Calculated properties

YBiTe (I4/mmm); r2SCAN+rVV10; perceptual lightness L*: 69; CIE a*: -7; b*: -1; C*$_{ab}$: 8
NbCoAl (P-62m); DFT (r2SCAN); perceptual lightness L*: 80; CIE a*: 1; b*: -1; C*$_{ab}$: 1
ScPtIn (P-62m); DFT (r2SCAN); perceptual lightness L*: 80; CIE a*: -2; b*: 9; C*$_{ab}$: 9
AuBe5-type HfNi$_{5}$; DFT (r2SCAN); perceptual lightness L*: 83; CIE a*: 0.00; b*: 8; C*$_{ab}$: 8
Ti$_{3}$Ir$_{2}$Ga (P4/mmm); DFT (r2SCAN); perceptual lightness L*: 79; CIE a*: -3; b*: 0.00; C*$_{ab}$: 3
Ba$_{3}$Rh$_{4}$In$_{4}$ (I-43m); DFT (r2SCAN); perceptual lightness L*: 73; CIE a*: 0.00; b*: -4; C*$_{ab}$: 4
InZr$_{4}$N$_{3}$ (P6$_{3}$/mmc); DFT (r2SCAN); perceptual lightness L*: 84; CIE a*: -5; b*: 6; C*$_{ab}$: 8
Nb$_{3}$Mo$_{2}$Rh (P4/mmm); DFT (r2SCAN); perceptual lightness L*: 86; CIE a*: 0.00; b*: 9; C*$_{ab}$: 9